* monoclinic Hf<sub>3</sub>MoN<sub>6</sub>Sc<sub>2</sub> (C2/m): DFT-r2SCAN formation energy from the elements -1.83 eV per atom
* tetragonal HfN<sub>2</sub>Ra (I-42d): DFT-r2SCAN calculated direct gap E<sub>g</sub>^dir 1.99 eV
* monoclinic HfO<sub>6</sub>Sr<sub>2</sub>Ti (P2<sub>1</sub>/c), neutral vacancy on the oxygen sublattice: r2SCAN+U vacancy-induced change in total magnetic moment 2 μ_B
* cubic GeLi<sub>3</sub> (Fm-3m): DFT-r2SCAN density 2.60 g/cm^3, signed distance to the hull of all other phases (positive above) 31 meV atom⁻¹, E<sub>coh</sub> 2.50 eV per atom, electronic DOS g(E<sub>F</sub>) 0.32 per eV per atom
* LiMoIn26P26 (F-43m): r2SCAN+rVV10 magnetic moment per atom 0.09 μB per atom
* rhombohedral AcBrS (R-3m): r2SCAN+rVV10 formation energy from the elements -2.47 eV per atom
* orthorhombic As<sub>2</sub>Sc<sub>3</sub>Se (Immm): DFT-r2SCAN average volume per atom 20.5 Å3/atom
* orthorhombic O<sub>4</sub>ScSrY (Pnma): DFT-HSE06 calculated direct gap E<sub>g</sub>^dir 5.16 eV, calculated band gap in the presence of spin-orbit coupling 5.16 eV
* tetragonal HfS<sub>2</sub>SiTi (P4/nmm): DFT-r2SCAN average volume per atom 16.6 Å3/atom
* cubic BaO<sub>3</sub>Os (Pm-3m), neutral vacancy on the oxygen sublattice, O-rich: DFT-PBEsol ΔE<sub>f</sub> 3.86 eV
* monoclinic AsNbO<sub>4</sub> (P2<sub>1</sub>/c): r2SCAN+D3 elastic shear modulus 41 GPa, elastic modulus (E) 103 GPa
* orthorhombic Cu<sub>2</sub>La<sub>2</sub>O<sub>10</sub>Ti<sub>3</sub> (Cmce): DFT-HSE06 average volume per atom 12.4 Å3/atom
* (103) orthorhombic La<sub>6</sub>Rh<sub>5</sub> surface (Pnnm): DFT-r2SCAN work function 2.18 eV
* La3Al2Se7 (P3), neutral Se vacancy, Se-rich: r2SCAN+rVV10 ΔE<sub>f</sub> 3.14 eV
* pyrochlore indium disilicate: DFT-r2SCAN formation energy from the elements -2.40 eV per atom
* monoclinic vanadium pentoxide (C2/m): r2SCAN+D4 Wulff-shape surface energy Σγ_hkl A<sub>hkl</sub>/ΣA_hkl 0.30 J/m², Wulff area fraction of the main facet family 47 %, flatness of the Wulff construction 1.43, elongation ratio of the Wulff shape 2, ECS sphericity 0.77, energy of formation for a particle 5 nanometres in size -2.419 eV per atom